DFT results

monoclinic IrSb2 (#14); r²SCAN; energy above hull: 0.0 meV/atom; cohesive energy: 4.51 eV/atom; density: 10.78 g/cm³; formation energy with spin-orbit coupling: -0.420 eV/atom [experiment: density 11.17 g/cm³ (arsenopyrite, 298 K)]
Nd3CuGeSe7 (P63); r²SCAN+rVV10 shifted to the HSE06 gap (remark: 4f levels left out); theoretical onset above band gap: 0.32 eV; onset of direct absorption at 10 per μm: 2.92 eV; direct absorption at 589 nm: 0.00 per μm; efficiency of an ideal solar cell 0.5 μm thick by direct absorption: 12.0 %